First-principles data

- Ti4N (Pm-3m): PET-OMAD-S (machine-learned potential) K_0 152 GPa
- ordered Hf0.75Zr0.25IrAs (P-43m, cubic): HSE06 hybrid DFT atomic volume 18.8 A^3/atom